Calculated properties

Na₂AlGaSe₄ (I-42m, #121); TM; ΔE_mix vs. I4/mcm NaAlSe₂ and I4/mcm NaGaSe₂: 0.844 meV per atom